According to PBEsol, hexagonal VSi$_{2}$ has an E$_{f}$ of -0.6 eV/atom. As measured, it has a formation enthalpy of -125.52 kJ/mol (298 K).